Computed values

1. Li₃NbO₄ [I4̄2m]: mBJ directional harmonic mean hole mass ⟨1/mh*⟩⁻¹ 2.586 mₑ
2. TiWB2 [Amm2]: SCAN (remark: doubtful: it includes the strain energy of another functional's geometry) ΔHf -0.77 eV/atom
3. Ag₂AuAl [P4/mmm]: r²SCAN elastic stiffness coefficient c13 104.8 GPa, elastic stiffness coefficient c33 131.3 GPa, elastic stiffness coefficient c44 38.82 GPa, Hill-averaged Poisson ratio 0.380, polycrystalline P-wave velocity 3.817 km/s, transverse wave speed cT in a polycrystalline solid 1.679 km/s
4. Pt₄PdNi₅ [P4/mmm]: LDA (remark: without LO-TO splitting) highest optical phonon frequency at Γ 261 1/cm
5. NbS₂, 2D sheet: r²SCAN calculated energy gap 0.00 eV
6. MnPtCoGe [F4̄3m]: PBEsol ΔHf -0.17 eV/atom
7. TiVS₄ [P3̄m1], in the HfVS₄ lattice: LDA magnetization M 0.14 μ_B/atom
8. Mo2IrCo5 [Amm2]: MS-PBEl ΔHf -0.09 eV/atom